{"compound": "Hf0.5Zr0.5O2:Ga (Pca2₁, 12.5% cation-site substitution, 3.12% of O sites vacant for charge balance)", "system": "in-plane lattice fixed to the polar phase's (111) plane at 0% biaxial strain, most stable orientation of this phase, one Hf14Zr14Ga4O62 special quasirandom structure", "method": "r2SCAN+rVV10", "CN_eff(Ga)": 5.1, "mean bond length around Ga [Å]": 1.961, "CN_eff(Hf)": 6.4, "mean bond length around Hf [Å]": 2.117, "CN_eff(Zr)": 6.4, "mean bond length around Zr [Å]": 2.131}
{"compound": "gaseous InBr3", "system": "name: indium tribromide", "method": "G0W0@ωB97X-D3(BJ)//ωB97X-D3(BJ)", "remark": "not checked against measurements", "electron binding energy of occupied level 8, numbered downward from the highest with degenerate levels taken together [eV]": 26.4, "electron binding energy of occupied level 9, numbered downward from the highest with degenerate levels taken together [eV]": 26.4}
{"compound": "SiH2I2* → SiH2I* + I* on Co/Si-terminated CoSi(100) with 3.4 preadsorbed CH2CHCH2 per nm²", "system": "slab area 1.17 × 10⁻¹⁴ cm² per cell", "method": "RPBE//rev-vdW-DF2", "remark": "the layer rearranges into a higher form than its reference, and a lower one may exist; the barrier may be too high, as the path starts above the reactants' lowest state", "reverse activation barrier from the separately adsorbed products [eV]": 1.43}
{"compound": "2H-MoSe2", "system": "point defect Be_Mo, using elemental reference phases for the atomic chemical potentials", "method": "r2SCAN+rVV10 with HSE06 band edges", "remark": "not checked against measurements", "defect formation energy at mid-gap [eV]": 3.89, "thermodynamically stable charge state at EF = E_VBM + Eg/2 [e]": -1}
{"compound": "amorphous In-Ga-Zn-O (In:Ga:Zn = 1:3:2)", "system": "O atom (bonded to 1 In, 1 Ga and 1 Zn; 2.95 Å from the defect) at interstitial H (charge -1; as H on metal; nearest metals Zn at 1.7 Å, Zn at 1.7 Å, Ga at 2.6 Å, Ga at 3.0 Å and Zn at 3.6 Å)", "method": "LAK on r2SCAN geometries", "remark": "such values missed their lab check; a learned potential made the glass; usually not the lowest form at this charge", "C_Q(¹⁷O) [MHz]": 5.13}
{"compound": "single Ag adatom at a close-packed step of Nb(110)", "method": "RPBE", "remark": "the same calculation in r2SCAN+rVV10 missed its lab check on metal adatoms; the slab's magnetism may be an artefact", "adsorption energy at the step foot, relative to the free atom (negative = bound) [eV]": -2.610}
{"compound": "amorphous Ga-Zn oxide (Ga:Zn = 1:5)", "system": "11 O atoms (those within 4 Å of the defect) at interstitial H (charge -1; as H on metal; nearest metals Zn at 1.6 Å, Zn at 1.8 Å, Zn at 3.0 Å, Zn at 3.0 Å and Zn at 3.2 Å)", "method": "r²SCAN", "remark": "not checked against measurements; a learned potential made the glass; usually not the lowest form at this charge; without the cell's charged background, about 0.2 eV higher per unit of positive charge", "mean O 1s ΔBE (initial state, same atoms, defective minus defect-free) [eV]": -0.20}
{"compound": "OsAl", "space_group": "Pm-3m", "system": "dissolved Zr, rich limits set by the pure elements or spontaneous vacancies, ignoring other compounds", "method": "r²SCAN", "remark": "this method missed its lab check; this route is in doubt", "activation energy for Os-vacancy-mediated diffusion at equilibrium under Os-rich conditions, referenced to the most stable site [eV]": 5.41, "activation energy for Al-vacancy-mediated diffusion at equilibrium under Os-rich conditions, referenced to the most stable site [eV]": 6.16, "activation energy for Os-vacancy-mediated diffusion at equilibrium under Al-rich conditions, referenced to the most stable site [eV]": 3.33, "activation energy for Al-vacancy-mediated diffusion at equilibrium under Al-rich conditions, referenced to the most stable site [eV]": 7.63}
{"compound": "bare β-Si3N4(0001)", "system": "Si atom (bonded to 3 H and Si; 2.1 Å above the adsorbate-free surface's top heavy atom) of intact adsorbed Si2H6, coverage 0.67 per nm²", "method": "PBEsol ΔSCF on r2SCAN+rVV10 geometries", "remark": "its lab check passed, but had no case like this; the surface is metastable, as it has a lower form; at best metastable, as a reacted form is lower", "Si 2p3/2 core-level binding energy (CLBE, from the surface's pre-adsorption vacuum level, aligned to one measured peak) [eV]": 106.64, "silicon 2p3/2 core-electron binding energy shift (ΔCEBE) from the same level in the substrate [eV]": -0.08}
{"compound": "an N vacancy with added 2 H near the interface of Al2O3 on GaN(0001)", "system": "1.5 Å into the GaN from interface 1, the Ga face, (0001), of GaN against Al2O3", "method": "r²SCAN", "remark": "one site in one model; the same calculation in HSE06 missed its lab check", "trap energy ET − EV for the +1/-1 transition, with respect to the GaN valence band [eV]": 2.28}
{"compound": "reaction Rh(acac)(cod)* → Rh(cod)* + acac* on Rh(211) precovered with 7.3 CO per nm²", "system": "1.78 nm² cell, acac: acetylacetonate, cod: 1,5-cyclooctadiene", "method": "harmonic transition-state theory on r2SCAN+rVV10//rev-vdW-DF2", "remark": "the same calculation in rev-vdW-DF2 missed its lab check on clean surfaces' barriers; no saddle, and the path may rise further; the slab's lower magnetic state isn't used; may be too fast, as any rise to the separated fragments isn't counted", "decadic logarithm of the forward rate coefficient in s⁻¹ at 200 °C": 6.7, "decadic logarithm of the forward rate coefficient in s⁻¹ at 300 °C": 7.7, "decadic logarithm of the forward rate coefficient in s⁻¹ at 400 °C": 8.5, "log10 of the reactive sticking probability at 300 °C, assuming no blocking by the layer": 0.0}
{"compound": "the gas-phase oxidative addition Rh(CH2CHCH2)(CO)2 + SiH2Cl2 → Rh(CH2CHCH2)(SiH2Cl)Cl(CO)2", "method": "r2SCAN-D4//ωB97X-D3(BJ)", "remark": "the same calculation in ωB97M-V missed its lab check on transition metals' reaction enthalpies; the path may end in a higher isomer of the product", "ΔH_rxn at 298 K [kJ/mol]": 8.2}
{"compound": "zinc-blende ZnS", "system": "point defect Ar_i", "method": "DD-RSH-CAM", "distance between Ar and its nearest neighbor Zn in the +2 charge state [Å]": 2.52, "distance between Ar and its nearest neighbor Zn in the 0 charge state [Å]": 2.49}
{"compound": "amorphous In-Ga-Zn-O (In:Ga:Zn = 5:1:3)", "system": "Zn atom (bonded to 5 O; 3.47 Å from the defect) at an O vacancy holding one H (charge +1; as H on metal; the missing O was bonded to 2 In and 2 Zn; nearest metals Zn at 1.8 Å, In at 2.2 Å, In at 2.2 Å, Zn at 2.9 Å and Zn at 3.5 Å)", "method": "LAK on r2SCAN geometries", "remark": "such values missed their lab check; a learned potential made the glass", "C_Q(⁶⁷Zn) [MHz]": -15.8}
{"compound": "Ge", "system": "Sn_Ge–N_Ge center, N↑ − N↓ equivalent to 0 μB at q = +1 and 1 μB at q = 0", "method": "DD-r2SCAN", "remark": "depends on the cell's size", "ΔQ (+1/0) [amu^½ Å]": 0.90, "largest shift in atomic position between the relaxed +1 and 0 charge states [Å]": 0.02}
{"compound": "Si4O5N2 on Si(001)", "system": "N atom (bonded to 1 H at 1.03 Å and 3 Si at 1.79 to 1.90 Å; bonded to the added H; 0.5 Å into the amorphous Si4O5N2 from the interface) at a regular Si-Si bond with added 2 H (charge +2; 0.6 Å into the Si from the interface) in a stack", "method": "HSE", "remark": "one small model of the interface", "q_N (IAO, ground state) [e]": -0.95}
{"compound": "second intermediate of Si-Si bond cleavage by OH⁻ in water, computed on the Si(SiH3)(OH)2-SiH3 cluster model of silicon", "system": "6 further explicit waters, etchant at 1 mol/L, associative path; at this point: with the bond broken and a new group on the center", "method": "B3LYP-D4/C-PCM", "interatomic distance r(Si-Si) for the bond to the departing group [Å]": 4.109}
{"compound": "SiHCl3* dissociation to SiCl3* + H* on the Ru/Si termination of CsCl-type RuSi(110), Si-precovered at 14.4 nm⁻²", "system": "slab area 0.97 × 10⁻¹⁴ cm² per cell", "method": "rev-vdW-DF2", "remark": "this method missed its lab check on clean surfaces' barriers; the clean surface's value is doubtful; it binds differently on the clean surface", "transition-state energy relative to that on the clean surface, both referenced to the gas phase [eV]": 0.72}
{"compound": "OH-terminated a-Al2O3, 7.2 OH/nm²", "system": "etch step *Al + *OH + HF(g) → *Al-F + H2O(g) (HF turning OH into H2O), periodic surface cell, 1.11 nm² in area", "method": "rev-vdW-DF2//r2SCAN+rVV10", "remark": "not checked against measurements; a barrierless path may exist; a better way to the gas may need less; one patch of a glass that a learned potential made; other bonds change too; the surface is metastable, as it has a lower form", "overall energy barrier, desorption included (largest energy rise from any state to any later state) [eV]": 1.09}
{"compound": "TiTaN2", "space_group": "I41/amd, no. 141", "system": "vacancy-assisted cadmium migration, alloy with ordered site occupancy, diffusing atom at a N lattice site, forming a pair with a missing N atom", "method": "PBEsol on r2SCAN geometries", "remark": "the same calculation in r2SCAN missed its lab check", "activation energy of diffusion at a fixed vacancy concentration [eV]": 1.73}
{"compound": "a W vacancy near the interface of amorphous HfO2 on monolayer WSe2", "system": "3.2 Å into the monolayer WSe2 from interface 1, at a site bonded to 6 Se", "method": "HSE06+D3(BJ)", "remark": "one site in one model; the carrier is trapped on other atoms nearby; not converged with the cell's size; a broken-symmetry spin state; this method missed its lab check; includes rebonding", "ΔQ (-2/-4) [amu^½ Å]": 12.1}
{"compound": "a shorted capacitor of polar (Pca21) Hf0.5Zr0.5O2 (111) between Pt(111) electrodes", "system": "6 cation planes thick, ordered alloy, fcc Pt strained to fit the film, abrupt single-domain model, polarization counted from cubic fluorite, with 1/2 O removed for each outermost cation at its top interface, polarized toward the top interface, at the interface that the polarization points toward", "method": "r2SCAN+rVV10", "remark": "not checked against measurements; an electrode reconstructed", "interfacial Hf–Pt contact density (Hf in the film, Pt in the electrode) [per nm²]": 15.5, "shortest distance from a film hafnium atom to an electrode platinum atom [Å]": 2.69, "mean contact distance between the film's hafnium and the electrode's platinum atoms [Å]": 2.99, "interfacial Zr–Pt contact density (Zr in the film, Pt in the electrode) [per nm²]": 15.5, "shortest distance from a film zirconium atom to an electrode platinum atom [Å]": 2.75, "mean contact distance between the film's zirconium and the electrode's platinum atoms [Å]": 3.03}
{"compound": "InAs (111)B (clean, 2x2 reconstruction)", "system": "reaction AsH2C(CH3)3(g) → AsHC(CH3)3* + H* (dissociative adsorption) at two atoms of one trimer (bare As and bare As), slab model with a 1.92 nm² lateral cell", "method": "HSE06-D3(BJ)//r2SCAN+rVV10", "remark": "not checked against measurements", "energy of adsorption before reaction, with negative values for bound states [eV]": -0.67, "overall reaction energy, from the separated reactants to the product [eV]": -0.65}
{"compound": "gaseous W(NH2)", "system": "name: amidotungsten", "method": "binary-encounter-Bethe (BEB) theory on G0W0 levels//ωB97X-D3(BJ)", "remark": "not checked against measurements; a ground state's spin is unsure", "electron-impact TICS at 8 eV [Å²]": 0.597, "electron-impact TICS at 10 eV [Å²]": 2.05, "electron-impact TICS at 12 eV [Å²]": 3.38, "electron-impact TICS at 15 eV [Å²]": 5.08, "electron-impact TICS at 20 eV [Å²]": 7.22, "electron-impact TICS at 30 eV [Å²]": 9.50}
{"compound": "V2AlC", "space_group": "P63/mmc, no. 194", "system": "Rh_i diffusion", "method": "r²SCAN", "magnetic moment of Rh in the lowest-energy state [μ_B]": 0, "defect relaxation volume in the ground state [Å3]": 17.7, "minimum Rh-Al distance in the ground state [Å]": 2.19, "minimum Rh-V distance in the ground state [Å]": 2.73}
{"compound": "gas-phase dissociative electron attachment e⁻ + MnCp(CO)(NCMe) → MnCp(CO)⁻ + MeCN", "system": "NCMe: acetonitrile", "method": "B2GP-PLYP-D3(BJ)//ωB97X-D3(BJ)", "remark": "not checked against measurements; a ground state's spin is unsure; spin-contaminated", "thermochemical reaction threshold ΔE(0 K) [eV]": 0.14}
{"compound": "cubic BAs", "space_group": "F-43m", "system": "As on B's site next to As on B's site, in its lowest form at each charge", "method": "DD-r2SCAN", "remark": "not checked against measurements", "(0/+) donor level above the valence band [eV]": 1.01, "∂(ε(+1/0) − E_VBM)/∂P [meV/GPa]": -2, "pressure coefficient of the depth of the (+1/0) charge transition level below the conduction band edge [meV/GPa]": -5}
{"compound": "decomposition of Al(CH3)2Cl* to Al(CH3)Cl* + CH3* on PF3-covered Al/Co-terminated CoAl(110) at 3.3 PF3/nm²", "system": "slab area 0.91 × 10⁻¹⁴ cm² per cell", "method": "rev-vdW-DF2", "remark": "this method missed its lab check on clean surfaces' barriers; an adsorbate has partly split", "reaction barrier measured from the adsorbed reactant [eV]": 0.18}
{"compound": "Ni atom inserted into amorphous Si2N2O", "system": "for q = +2, averaged over cells with only the lowest-energy site of each counted", "method": "r²SCAN", "remark": "this method missed its lab check; a learned potential made the glass; the guest binds to a flaw of the glass in some cells", "distance from Ni to its nearest neighbor [Å]": 1.93}
{"compound": "wurtzite AlN", "space_group": "P63mc", "system": "C on N's site next to a vacancy of Al, net spin 0 μB at charge 0 and 1 μB at charge -1, in a metastable form at charge -1", "method": "HISS", "remark": "it has rearranged away from the named sites; one charge is never the lowest (negative U); the same atoms are lower as another defect; such values missed their lab check", "vertical emission energy for recombination of a conduction band electron with the defect in charge state 0 [eV]": 1.07, "Franck-Condon photoionization energy for electron release from charge -1 [eV]": 3.14, "vertical optical emission energy, defect to valence band, charge -1 before capture [eV]": 3.48, "vertical photoionization energy for hole emission from charge state 0 [eV]": 5.54}
{"compound": "aqueous conversion of [Co(C7H4O3)(H2O)4] (octahedral, quartet, ligand bound by 1 carboxyl O and 1 phenolic O) to [Co(C7H4O3)(H2O)3] (trigonal bipyramidal, quartet, ligand bound by 1 carboxyl O and 1 phenolic O)", "system": "balanced by liquid water; ligand, in any protonation state: salicylate", "method": "PBE0-D3(BJ)/SMD//B3LYP-D4 with no outer waters", "remark": "not checked against measurements", "ΔG°(25 °C) [kJ/mol]": 3.3}
{"compound": "NbB2", "space_group": "P6/mmm, no. 191", "system": "chlorine trapped by the boron vacancy, Cl coordinated by 1 B, vacancy formation energy included, Cl from HCl releasing H2, removed B referenced to elemental B", "method": "PBEsol on rescaled r2SCAN geometries", "remark": "not checked against measurements; the real crystal is probably full of vacancies, unlike this ideal one", "heat of solution without zero-point correction [eV]": 8.93, "ZPE-corrected solution energy (ZPE from r2SCAN) [eV]": 8.93}